First-principles data

When the (Li_i + Al_Si) complex in alpha-quartz SiO2 in P3221, #154 (charge +1, spin 1/2, about C1 symmetry, nucleus: O with 1 Si at 1.69 Å and 1 Al at 1.82 Å, with the most spin) is calculated with PBEsol on HSE06 geometries (remark: HSE06, which gave the structure, may spread the hole too far), the ¹⁷O A_iso is -16.7 MHz, the uniaxial hyperfine constant b of the oxygen-17 nucleus (A∥ = a + 2b) is -68.3 MHz, the ¹⁷O NQCC is -5.85 MHz and the Voronoi spin population of the atom is 0.457 electrons. We ran DFT-HSE06 on the (Si_Al + Si_Al) complex in theta-Al2O3 (charge -1, spin 1/2, on the Al site with 4 O at a mean 1.77 Å and the Al site with 6 O at a mean 1.93 Å, about Cs symmetry, nucleus: O with 4 Al at 1.82 to 2.00 Å, 3.71 Å from the atom with the most spin, mean of 2 alike) (remark: this charge is never the stable one) and found that its ¹⁷O A_iso is -32.2 MHz, its uniaxial hyperfine constant b of the oxygen-17 nucleus (A∥ = a + 2b) is -3.30 MHz, its ¹⁷O NQCC is -1.02 MHz, its η_EFG is 0.09, its Voronoi spin population of the atom is 0.032 electrons and its s-orbital spin population in the atom's PAW sphere is 0.004 electrons. When Fe on Hf's site in HfZrO4 in Pc (polar orthorhombic phase, Hf and Zr in alternate (001) planes, charge +1, spin 5/2, about C1 symmetry, nucleus: O with 1 Fe at 2.07 Å, 1 Hf at 2.09 Å and 2 Zr at 2.11 to 2.25 Å, 2.07 Å from the atom with the most spin) is calculated with DD-PBE0 on HSE06 geometries (remark: a lower, rearranged state exists), the ¹⁷O A_iso is -11.6 MHz, the uniaxial hyperfine constant b of the oxygen-17 nucleus (A∥ = a + 2b) is -4.45 MHz, the ¹⁷O NQCC is -1.34 MHz and the Voronoi spin population of the atom is 0.132 electrons. We ran PBEsol on HSE06 geometries on Tc_Ge in tetragonal GeO2 (charge -1, spin 1, about D2h symmetry, nucleus: O with 2 Ge at 1.84 Å and 1 Tc at 2.00 Å, 2.0 Å from the atom with the most spin, mean of 2 alike) and found that its ¹⁷O A_iso is 5.02 MHz, its uniaxial hyperfine constant b of the oxygen-17 nucleus (A∥ = a + 2b) is -3.33 MHz, its ¹⁷O NQCC is 6.87 MHz and its Voronoi spin population of the atom is 0.079 electrons. We ran DD-PBE0 on HSE06 geometries on Pt on Mg's site in MgO in Fm-3m (charge -1, spin 1/2, about D4h symmetry, nucleus: O with 5 Mg at 1.99 to 2.13 Å and 1 Pt at 2.25 Å, 2.25 Å from the atom with the most spin, mean of 4 alike) and found that its ¹⁷O A_iso is -63.7 MHz, its uniaxial hyperfine constant b of the oxygen-17 nucleus (A∥ = a + 2b) is -11.4 MHz, its ¹⁷O NQCC is -2.33 MHz and its Voronoi spin population of the atom is 0.068 electrons. When the (Al_Si + Al_Si) complex in HfSiO4 in I41/amd, #141 (charge -1, spin 1/2, about Cs symmetry, nucleus: O with 1 Al at 1.73 Å and 2 Hf at 2.04 to 2.18 Å, 2.75 Å from the atom with the most spin, mean of 2 alike) is calculated with DFT-HSE06 (remark: this charge is never the stable one), the ¹⁷O A_iso is -5.01 MHz, the uniaxial hyperfine constant b of the oxygen-17 nucleus (A∥ = a + 2b) is -7.13 MHz, the ¹⁷O NQCC is -0.90 MHz, the η_EFG is 0.84, the Voronoi spin population of the atom is 0.040 electrons and the s-orbital spin population in the atom's PAW sphere is 0.001 electrons. When the (Y_Hf + Mg_Hf) complex in monoclinic HfO2 in P21/c, #14 (charge 0, spin 1/2, about C1 symmetry, nucleus: O with 3 Hf at 2.06 to 2.12 Å, 2.56 Å from the atom with the most spin) is calculated with DFT-HSE06, the ¹⁷O A_iso is -8.57 MHz, the uniaxial hyperfine constant b of the oxygen-17 nucleus (A∥ = a + 2b) is -8.10 MHz, the ¹⁷O NQCC is -0.96 MHz, the η_EFG is 0.57, the Voronoi spin population of the atom is 0.044 electrons and the s-orbital spin population in the atom's PAW sphere is 0.001 electrons. When Mo_Zr in monoclinic ZrO2 in P21/c, #14 (charge +1, spin 1/2, about C1 symmetry, nucleus: O with 1 Mo at 1.93 Å and 2 Zr at 2.15 to 2.24 Å, 1.93 Å from the atom with the most spin) is calculated with r2SCAN on HSE06 geometries (remark: in a test radical the isotropic part was over 25% off the all-electron value), the ¹⁷O A_iso is -2.04 MHz and the uniaxial hyperfine constant b of the oxygen-17 nucleus (A∥ = a + 2b) is -6.30 MHz. We ran PBEsol on HSE06 geometries on the (Sn_Zn + Cu_Zn) complex in zincite (ZnO) (charge +2, spin 1/2, about C1 symmetry, nucleus: O with 1 Sn at 1.95 Å, 2 Zn at 2.04 Å and 1 Cu at 2.30 Å, 2.3 Å from the atom with the most spin) and found that its ¹⁷O A_iso is 5.86 MHz, its uniaxial hyperfine constant b of the oxygen-17 nucleus (A∥ = a + 2b) is -0.75 MHz, its ¹⁷O NQCC is -4.29 MHz and its Voronoi spin population of the atom is 0.003 electrons. When Pd_Ti in rutile TiO2 (charge +2, spin 1, about Cs symmetry, nucleus: O with 3 Ti at 1.91 to 2.10 Å, 2.7 Å from the atom with the most spin) is calculated with DD-PBE0 on HSE06 geometries (remark: a lower, rearranged state exists), the ¹⁷O A_iso is -5.66 MHz, the uniaxial hyperfine constant b of the oxygen-17 nucleus (A∥ = a + 2b) is 3.49 MHz, the ¹⁷O NQCC is -1.76 MHz and the Voronoi spin population of the atom is 0.079 electrons. When the (V_O + N_O) complex in ZrSiO4 in I41/amd, #141 (charge 0, spin 1/2, about Cs symmetry, nucleus: O with 1 Si at 1.63 Å and 2 Zr at 2.13 to 2.26 Å, 1.63 Å from the atom with the most spin, mean of 2 alike) is calculated with DD-PBE0 on HSE06 geometries (remark: this charge is never the stable one), the ¹⁷O A_iso is -24.1 MHz, the uniaxial hyperfine constant b of the oxygen-17 nucleus (A∥ = a + 2b) is -6.70 MHz, the ¹⁷O NQCC is -2.86 MHz and the Voronoi spin population of the atom is 0.042 electrons. When the (V_Y + N_O) complex in cubic Y2O3 (charge 0, spin 1, on the Y site with 6 O at a mean 2.28 Å, about C1 symmetry, nucleus: O with 3 Y at 2.13 to 2.24 Å, 3.56 Å from the atom with the most spin) is calculated with DFT-HSE06, the ¹⁷O A_iso is -0.76 MHz, the uniaxial hyperfine constant b of the oxygen-17 nucleus (A∥ = a + 2b) is -0.58 MHz, the ¹⁷O NQCC is -0.79 MHz, the η_EFG is 0.76, the Voronoi spin population of the atom is 0.006 electrons and the l = 1 component of the spin population in the atom's PAW sphere is 0.005 electrons.